DFT results

compound & symmetry & theory & cell volume per atom [Å³ per atom] \\
\hline
ZnIn$_4$SiN$_6$ & Cm & optB88-vdW & 14.2 \\